Computed values

Li2PbSe3 in Imm2 / LDA (remark: doubtful: it relaxed to a cell whose proportions differ from the given one's by over 8%) / lowest zone-center optical phonon frequency (negative if imaginary) 24.56 cm⁻¹
tetragonal AuIrBa₂N in P4/mmm / SevenNet-0 (machine-learned potential) / lowest zone-center optical phonon frequency (negative if imaginary) 29.81 cm⁻¹